Calculated properties

formula	system	functional	remark	result
monoclinic (P21/c) HfO2 with Al on 6.25% and Si on 3.12% of cation sites and compensating vacancies on 1.56% of O sites	stress-free, one quasi-random Hf29Al2SiO63 cell	r2SCAN+rVV10	-	average transverse effective charge Z*_T of Al 3.37 e; average transverse effective charge Z*_T of Hf 5.07 e; average transverse effective charge Z*_T of Si 3.70 e; average transverse effective charge Z*_T of O -2.50 e
cleavage of iodine from surface-bound SiI2, with SiI and I both staying adsorbed, on NbSi2(10-12) terminated by silicon	-	harmonic transition-state theory on rev-vdW-DF2	this method missed its lab check on barriers; the surface itself rearranges	log10 of the forward rate constant in s⁻¹ at 200 °C 11.8; log10 of the forward rate constant in s⁻¹ at 300 °C 11.9; log10 of the forward rate constant in s⁻¹ at 400 °C 12.0
SiOCH, modeled as methylated amorphous SiO2 with 2.8 Si-CH3 and 1.4 OH per nm²	reaction O-H* + Ru(tmm)(CO)3 → O-Ru(CO)3(tmm·H)* (Ru(tmm)(CO)3 = tricarbonyl(trimethylenemethane)ruthenium) at a full inhibitor layer of 1,3-dimethylimidazol-2-ylidene (bound by IMe + H* → C5H9N2*; 0.7 per nm²), 1.45 nm² cell, gas at 10 Pa	transition-state theory on optB88-vdW//r2SCAN+rVV10	not checked against measurements; from a constrained structure, not a true saddle; one patch of a glass that a learned potential made; the product can fall back, so it assumes a further step that takes 1 s; the slab may have a lower form; the true top may be higher; with estimated vibrations	log10 of the net turnover frequency in s⁻¹ at 150 °C, neglecting competing reactions -7.3; log10 of the net turnover frequency in s⁻¹ at 250 °C, neglecting competing reactions -8.6; log10 of the net turnover frequency in s⁻¹ at 350 °C, neglecting competing reactions -9.4
(0001) surface of α-Al2O3 with 0.7 HBr per nm² adsorbed on the clean surface	reaction HBr(g) → HBr(surface, split or whole), 1.37 nm² cell	HSE06//r2SCAN+rVV10	not checked against measurements	mean differential reaction energy over the range from zero to this coverage -2.03 eV